{"compound": "MgMn2O4", "space_group": "P21", "method": "r2SCAN+U", "hole mass (at 11° from a) [m_e]": 2.4, "hole mass (at 11° from the normal to the ab plane) [m_e]": 7.1, "hole mass (along b) [m_e]": 17}